[revTPSS] Cu5Ge2 (Cmcm): V/N = 13.0 Å3/atom
[r²SCAN] TaSi (Cmcm), (101) face: surface energy = 1.28 J m⁻²
[r2SCAN+rVV10] SbTeS5 (P1): V/N = 29.1 Å3/atom
[r²SCAN] Na2ZnSnS4 (I-4), (101) surface (remark: perhaps lowered by a distortion): surface energy = 0.41 J m⁻²
[an optimally tuned hybrid (PBE-based)] Ag2ZnSiTe4 (I-4): tuned short-range Fock exchange fraction α = 31.9 %, mean-square spread of the Wannier orbital chosen for optimal tuning = 3.14 Å²
[r²SCAN] Li2BaSnTe4 (I-42m), (100) face (remark: on (100), next to Ba, Li and Te): dissociation barrier of adsorbed H2 (r2SCAN) = 1.49 eV, ΔE‡_diss from H2(g) (r²SCAN) = 1.406 eV, H2 dissociated-state energy with the fragments next to each other (r2SCAN meta-GGA) = 1.09 eV, r2SCAN transition-state energy for H2 dissociation = 1.41 eV
[r²SCAN] Zr6Cu16Al7 (Fm-3m), (110) face: surface energy = 1.93 J m⁻²
[r²SCAN] wurtzite BP (P63mc), (10-10) face: surface energy = 1.59 J m⁻²
[an optimally tuned hybrid (PBE-based)] Ba2PtO3 (Immm): tuned short-range Fock exchange fraction α = 21.0 %, mean-square spread of the Wannier orbital chosen for optimal tuning = 1.62 Å²
[r²SCAN] SnGe2Si (I-42d), (001) face (remark: may be polar): surface energy = 1.01 J m⁻²
[HSEsol] Ca8Y7Bi8SbSe32 (C2/m): theoretical band gap = 1.60 eV
[r²SCAN] Ba4SrZr5O15 (R-3m), (01-12) surface: surface energy = 1.31 J m⁻²
[r2SCANh] Hf8Si(CN2)3N10 (P-3m1): V/N = 12.6 Å3/atom
[r²SCAN] BaWN3 (P21/c), (10-2) face: surface energy = 0.65 J m⁻²
[r²SCAN] Nb2GaC MAX phase (P63/mmc), dilute Co dopant: dissolution energy of cobalt = 0.96 eV, Co dissolution enthalpy under solute-saturated conditions = 1.16 eV, volume change per Co solute atom = 0.6 Å³
[r²SCAN] SrAgGe2 (Cmcm): density ρ = 6.15 g cm⁻³, decomposition energy (negative if stable) = 70 meV/atom, crystal binding energy relative to isolated atoms = 3.49 eV per atom, density of states at the Fermi energy = 0.26 per eV per atom
[r²SCAN] L12 Zr3In, (111) face: surface energy = 1.66 J m⁻²
[r²SCAN] cristobalite-type BPO4, (100) face: ionization potential (IP) = 9.24 eV
[r2SCANh] PbTi7O16 (P1): theoretical minimum direct energy gap = 3.50 eV, theoretical Eg (with SOC) = 3.42 eV, density ρ = 4.99 g cm⁻³, decomposition energy (negative if stable) = 34 meV/atom
[r2SCAN+rVV10] Ga3W(NO2)4(NO3)16 (P1) (remark: the magnetic order is undecided): magnetization M = 0.01 μB per atom
[r2SCAN+rVV10] MgTi4N5 (Immm): density ρ = 5.01 g cm⁻³, decomposition energy (negative if stable) = 6 meV/atom, crystal binding energy relative to isolated atoms = 6.42 eV per atom, density of states at the Fermi energy = 0.29 per eV per atom
[r²SCAN] Fe4Pd5 (I4/mmm), (110) face: surface energy = 1.81 J m⁻²
[r²SCAN] HfNb3C4 (Pm-3m), chlorine at an interstitial site (Cl_i) (remark: with one C atom pushed out of its site): effective volume of one added chlorine atom = 25.4 Å³
[the study of a defect in HSE06 (with r2SCAN's lattice and size correction)] CdSiN2 (Pna21), selenium substitutional on silicon (SeSi): donor level below the CBM (HSE06) = 0.69 eV, HSE06 depth of the defect's deepest level from the nearer band edge = 0.69 eV
[r²SCAN] Sc2Ta2C3 (R-3m), (0001) face (remark: on (0001), next to Sc): dissociation barrier of adsorbed NH3 (r2SCAN) = 0.37 eV, r2SCAN transition-state energy for NH3 dissociation = -0.629 eV, NH3 dissociated-state energy with the fragments next to each other (r2SCAN meta-GGA) = -3.35 eV
[r2SCAN+U+rVV10] In2MoO6 (P321): shear modulus = 61 GPa, Young's modulus = 162 GPa
[r²SCAN] PtSnSb (P2/m): V/N = 23.7 Å3/atom
[r²SCAN] Ag2SiSe3 (Cmc21): V/N = 24.7 Å3/atom
[r2SCAN+rVV10] Cu2MgSiSeS3 (Cm): shear modulus = 30 GPa, Young's modulus = 80 GPa
[r²SCAN] Y3BiO6 (R-3): density ρ = 6.11 g cm⁻³, decomposition energy (negative if stable) = 90 meV/atom, crystal binding energy relative to isolated atoms = 6.31 eV per atom
[r2SCAN+rVV10] chalcopyrite BeSnAs2: V/N = 22.0 Å3/atom
[HSE] TmBiO3 (R3c): density ρ = 9.00 g cm⁻³, decomposition energy (negative if stable) = 44 meV/atom